compound  symmetry  case  theory  remark  isotropic ¹¹¹Cd hyperfine coupling a [MHz]  axial ¹¹¹Cd hyperfine coupling b (A∥ = a + 2b) [MHz]
diamond cubic Si  Fd-3m  Cd on Si's site, charge 0, spin 1, about C3v symmetry, nucleus: Cd with 4 Si at 2.47 to 2.58 Å, part of the defect, 2.57 Å from the atom with the most spin  r2SCAN on HSE06 geometries  the ground state is unsure; the isotropic part lacks core polarization  136  32.2